Simulation summary

When TiTaVRh (F-43m) is calculated with GGA-PBEsol, the resistivity ρ at 300 K is 18.5 μΩ cm.